Simulation summary

[r2SCAN on r2SCAN+rVV10 geometries] clean Co(0001), Co atom (in C5H5Co; bonded to 5 C, and to 3 Co of the surface) of the adsorbed product of the step Co(C5H5)(CO)* → Co(C5H5)* + CO* (earlier: CoCp(CO)2 dissociates at its bond to CO), adsorbate coverage of 1.19 per nm² (remark: the product may have lower forms): Bader charge on Co in the ground state = 0.32 e, Co Bader charge (core-hole state, incl. hole charge) = 0.19 e, spin magnetic moment localised on the cobalt site in the ground state (GS) = 1.82 μ_B, μ_spin(Co) with the core hole = 0.67 μ_B, core-hole-induced increase in the adsorbate's Bader electron count (overestimates CT) = 1.04